Computed values

- orthorhombic Mn2CoAuP2 (Pmn21): r2SCAN+rVV10 magnetic moment per atom 1.33 μ_B/atom
- tetragonal Fe9PtPd2 (P4/mmm): vdW-DF-C09 magnetic moment per atom 2.08 μ_B/atom
- rhombohedral cobalt aluminide (R-3m), antiferromagnetic order between adjacent (11-20) planes: GGA-PBEsol magnetic moment per atom 0.00 μ_B/atom
- cubic Mg4VN4 (P-43m), (110) biaxial strain, ε = -1.2%: optB88-vdW magnetic moment per atom 0.11 μ_B/atom